Calculated properties

According to r2SCAN+rVV10//rev-vdW-DF2, the reaction Al(CH3CH(CH2)CH3)(acac)* → Al(acac)* + CH3CH(CH2)CH3* on Al/Cu-terminated η2-CuAl(001) (axes b < c < a) (acac: acetylacetonate) (remark: the same calculation in rev-vdW-DF2 missed its lab check; the barrier may be too low, as DFT didn't follow the whole path; a much lower path may exist) has a barrier height from the adsorbed reactant to the transition state of 1.88 eV.
According to RPBE//rev-vdW-DF2, the surface reaction CH3CH2I_ads → C2H5_ads + I_ads on Ir(111) with 2.9 × 10¹⁴ cm⁻² of preadsorbed CH2CHCH2 (1.03 nm² cell) (remark: the program warned about an electronic state; the layer rearranges into a higher form than its reference, and a lower one may exist) has a reverse barrier height, E_b,rev, from products at infinite separation on the surface of 1.43 eV and a transition-state energy relative to that on the clean surface, both referenced to the gas phase of 1.33 eV.
At the r2SCAN with semicore states level, a Ga atom (bonded to 5 O at 1.87 to 2.11 Å) in amorphous In-Ga oxide (In:Ga = 1:5) (defect-free, quenched sample 5) (remark: such values missed their lab check; a learned potential made the glass; the sign means little, as η is near 1) shows a ⁷¹Ga QCC (C_Q) of 15.6 MHz.
According to r2SCAN on HSE06 geometries, the magnesium-carbon pair (Mg_B–C_B) in c-BN (charge -1, spin 1/2, about C1 symmetry, nucleus: N with 3 B at 1.49 to 1.50 Å, 2.09 Å from the atom with the most spin) (remark: this charge is never the stable one; in a test radical the isotropic part was over 25% off the all-electron value) has an isotropic part of the nitrogen-14 hyperfine tensor of 73.8 MHz and a nitrogen-14 anisotropic hyperfine parameter (A∥ − a)/2 of 9.56 MHz.
At the TASK level, an In vacancy near the interface of Al2O3 on cation-terminated In0.5Ga0.5As(001) (9.3 Å into the In0.5Ga0.5As from interface 2, the lower cation-terminated (001) face of In0.5Ga0.5As against Al2O3, at a site bonded to 4 As) (remark: one site in one model; a metastable level in HSE06; the same calculation in HSE06 missed its lab check) shows a trap energy E_T − E_V for the -1/-2 transition, with respect to the In0.5Ga0.5As valence band of 0.30 eV.
According to r2SCAN ΔSCF on r2SCAN+rVV10 geometries, a surface Hf atom (bonded to 3 O, 4 F and H; 2.2 Å below the adsorbate-free surface's top heavy atom) beside intact adsorbed trisilylamine on fluorinated monoclinic HfO2(-111), with 18.3 F per nm² (coverage 0.76 per nm²) (remark: its lab check passed, but had no case like this; the surface is metastable, as it has a lower form; a bond of the surface opens; less sure, as electrons probably drifted into a level that the hole pulls down; less sure for a transition metal in a compound) has a Hf 4f7/2 CLS relative to the substrate component of 0.75 eV and a ΔBE_final(Hf 4f7/2) vs. substrate peak of 0.08 eV.
According to DFT-LDA, Sc-substituted polar orthorhombic Hf0.5Zr0.5O2 with Sc on 12.5% of cation sites and 3.12% of the O sites vacant to compensate it (clamped to the polar phase's (111) plane at +2% biaxial strain, in its own lowest orientation, one quasi-random Hf14Zr14Sc4O62 cell) (remark: not checked against measurements; the best-oriented polar phase is strongly distorted) has a minimum pseudocubic lattice parameter of 5.043 Å, a b_pc (a_pc ≤ b_pc ≤ c_pc) of 5.055 Å and a pseudocubic long-axis length of 5.170 Å.
At the PBE0-D3(BJ)/SMD//B3LYP-D4 level, the aqueous cleavage of the Si-Si bond of SiHF-Si on an edge of a ten-atom cage cut from silicon and capped with H, as on a (100) face (a cluster model of silicon) by acid hydrolysis with H3O⁺ (3 further explicit waters, etchant at 1 mol/L, an alternative to the lowest path found, direct path with no adduct) (remark: this method missed its lab check; probably too high, as the hydronium must stay beside the bond) shows a free energy of activation ΔG_act (25 °C, max. rise from reactants or any prior minimum) of 148.7 kJ/mol.